Calculated properties

Formula, Symmetry, Case, Method, Remark, Result
Ti₅Se₄ (101) surface, I4/m, 12.9 Å thin film, r2SCAN+D3(BJ)-ATM, -, work function 3.49 eV
BaCu₂Se₂ (112̄0) surface, P3̄m1, 8.3 Å thin film, DFT (PBEsol), -, electron affinity 2.51 eV
ferroelectric lithium metatantalate, -, "arsenic substituting for lithium (As_Li), 1/8 substitution", TM, doubtful: it includes the strain energy of another functional's geometry, ΔE_sub 5.84 eV
AgZn₄In, F4̄3m, "neutral vacancy on the indium sublattice (V_In), supercell size: 24 atoms", r2SCAN+SOC, doubtful, DOS within ~0.4 eV of EF 0.290 states/eV per atom
La₈SbP₃Te₄, R3̄m, "selenium substituting for phosphorus (Se_P), 1/6 substitution", DFT (r2SCAN), -, ΔE_sub -0.72 eV
Cs₂PoI₆, Fm3̄m, "hafnium substituting for polonium (Hf_Po), 1/4 substitution", hybrid DFT (HSE06), -, theoretical maximum bandgap in the neighbourhood of the Fermi energy 2.291 eV; theoretical energy of the lowest unoccupied state relative to the highest occupied state 2.291 eV
HfAuIn (112̄0) surface, P6̄m2, 11.7 Å thin film, r2SCAN+rVV10, -, work function 4.50 eV
Ge₇SiC₄, P3m1, "neutral vacancy on the carbon sublattice (V_C) (site 1 of 4), supercell size: 36 atoms", DFT-LDA, -, DOS within ~0.4 eV of EF 0.162 states/eV per atom
BaGa4O7, C2/c, "N substituting for O (site 3 of 4), 1 in 14", r2SCAN+D4, doubtful: it includes the strain energy of another functional's geometry, ΔE_sub 4.84 eV
LaFeCoB₂, I4̄m2, -, mBEEF, "doubtful: the average over energy may be far from the value at the Fermi level itself, and can even change the other way", DOS within ~0.4 eV of EF 0.511 states/eV per atom
YScPd₂Ga₂ (112̄0) surface, P3̄m1, 8.8 Å thin film, MS1, -, DOS within ~0.2 eV of EF 0.795 states/eV per atom
Ti₃Ni₂ (110) surface, P4/mmm, 6.3 Å thin film, DFT (PBEsol), -, surface energy γ 1.95 J/m2
IrRhAl₂ (110) surface, Fm3̄m, 6.3 Å thin film, DFT (r2SCAN), -, work function 4.93 eV
Pd₄Au₇ (100) surface, P1̄, 9.6 Å thin film, OFR2, doubtful: it includes the strain energy of another functional's geometry, surface energy γ 1.53 J/m2
Ti₂Mn₃Si, P6₃/mmc, "neutral vacancy on the manganese sublattice (V_Mn), supercell size: 36 atoms", DFT (PBEsol), -, DOS within ~0.4 eV of EF 1.100 states/eV per atom
V₃Mo₄, R3̄, "neutral vacancy on the vanadium sublattice (v_V), molybdenum-rich, 28 atoms/cell", r2SCAN+SOC, -, formation energy 3.49 eV
Cd₂BiSbAs₂O₁₀, P1, -, hybrid DFT (HSE06), -, optical transition energy (median) 8.807 eV
Ir5Pt, P4/mmm, "(110) surface, 7.7 Å film", HISS, doubtful: it includes the strain energy of another functional's geometry, surface energy γ 3.48 J/m2
scheelite-type sodium rhenate(VII), -, "(001)-oriented surface, 8.7 Å thin film", SCAN, doubtful: it includes the strain energy of another functional's geometry, surface energy γ 0.26 J/m2
FrRb₂Ag₃Sb₂, R3̄m, "neutral antisite antimony on the silver sublattice (Sb_Ag), supercell size: 32 atoms", CAM-B3LYP, "doubtful: the cell, or its vacuum, may be too small for this result", theoretical maximum bandgap in the neighbourhood of the Fermi energy 2.416 eV; theoretical energy of the lowest unoccupied state relative to the highest occupied state 2.416 eV
Mg2Au, Pnma, "neutral Au-on-Mg antisite (site 1 of 2), 24-atom cell", EV93, -, DOS within ~0.4 eV of EF 0.312 states/eV per atom
Hf₂NiCu₃Ga₂, P3m1, "neutral vacancy on the gallium sublattice (V_Ga) (next to 6 Cu), supercell size: 32 atoms", hybrid DFT (HSE06), -, DOS within ~0.4 eV of EF 0.355 states/eV per atom
Sb₂AsS₂, C2/m, "gold substituting for antimony (Au_Sb) (3-fold site), 1/12 substitution", r2SCAN+rVV10, -, theoretical maximum bandgap in the neighbourhood of the Fermi energy 0.224 eV; theoretical energy of the lowest unoccupied state relative to the highest occupied state 0.114 eV
Ti3Bi, Pm-3n, "Mg substituting for Bi, 1 in 8", DFT (PBEsol), -, ΔE_sub 1.64 eV